First-principles data

crystal; symmetry; case; experiment; method; remark; result
Sb₂SeTe₂; -; P substituting for Te (P_Te) (3-fold site) in a sheet, 1 in every 14 substituted; -; DFT-PBE; doubtful; electron work function 4.82 eV
InBr3; C2/m; sheet, 2 layers; -; DFT (LDA); -; effective mass of electrons 0.52 mₑ
ordered Cd₀.₅Zn₀.₅S; P3m1; -; -; mBJ; -; "calculated largest spacing between adjacent energy levels near the Fermi level 2.973 eV; calculated energy gap between occupied and unoccupied states 2.973 eV"
zincblende CdTe (110) surface; -; slab thickness = 20.6 Å; -; DFT-PBE; -; surface energy per unit area 0.25 J m-2
MoNbSi₄; Cmmm; -; -; PET-MAD-S 1.6 (machine-learned potential); -; mean atomic volume 13.9 Å³/atom
SSe₂TeZr₂; Pm; two-dimensional crystal, number of layers: 1; -; PET-OMat-S (machine-learned potential); doubtful: it includes the strain energy of another functional's geometry; formation energy from the elements -1.29 eV per atom
ZnPbNP; P3m1; -; -; DFT-PBEsol; -; formation energy from the elements 0.32 eV per atom
ordered Cd₀.₅Zn₀.₅As₂; F222; P substituting for As (P_As), 1 in every 16 substituted; -; DFT-r2SCAN; -; energy of substitution 0.00 eV
cubic CaO₃Sn; -; -; "CaO3Sn (orthorhombic, Pnma): longitudinal speed of sound = 6.97 km/s (polycrystal); CaO3Sn (perovskite structure, Pnma): transverse speed of sound = 3.87 km/s (polycrystal)"; PW91; -; "aggregate compressional wave velocity VP 7.155 km/s; shear sound speed (polycrystalline) 4.048 km/s; Debye temperature from elastic constants 565.9 K"
AlAu₂; -; (001) thin film, roughly 9 Å in thickness, outermost Au sites occupied by Ga; -; DFT-PBEsol; -; calculated VBM–CBM gap 0.00 eV
SmTe (101̄0) surface; P6₃/mmc; slab thickness = 7.6 Å; -; DFT (LDA); -; surface energy per unit area 0.68 J m-2
Au₄BaGa; P6/mmm; -; -; DFT (LDA); -; density of states within about 0.4 eV of the Fermi energy 0.278 states/eV per atom